Computed values

[PBEsol] KO₄Cl (space group No. 121) (remark: without LO-TO splitting): highest-frequency Γ mode without LO–TO splitting = 1083 cm-1